Computed values

interstitial H in amorphous InGaZnO4 of low density (4.75 g/cm³) (168-atom sample no. 1, Fermi level at the conduction band minimum, against ½H2) was studied in HSE06 (remark: a learned potential made the glass; the activation energy is too high, to judge by measurements), where its E_f + E_m (lowest formation energy, long-range migration barrier), q = +1 equals 0.52 eV.